First-principles data

[r2SCAN+rVV10] Ba3Mn2As2Te2 in I4/mmm, (109) surface: surface formation energy = 0.68 J m⁻²
[r²SCAN] Cs4CNI3 in R3m, no. 160, (11-20) face: surface formation energy = 0.17 J m⁻²
[r²SCAN] ReBaO3 in P6_3/mmc, no. 194, (10-11) face (remark: may be polar): surface formation energy = 1.23 J m⁻²
[r²SCAN] GeS in P63mc, (20-21) surface: surface formation energy = 0.24 J m⁻²
[r²SCAN] NbSc4S8 in R-3m, no. 166, (01-15) face: surface formation energy = 0.44 J m⁻²
[r²SCAN] CuMn4Ge in P4/mmm, no. 123, (110) face: surface formation energy = 1.10 J m⁻²
[r²SCAN] TcW4 in I4/m, no. 87, (121) face: surface formation energy = 3.35 J m⁻²
[GGA-PBEsol] Mn11V3Nb4 in P-3m1, no. 164, (10-13) face: surface formation energy = 3.23 J m⁻²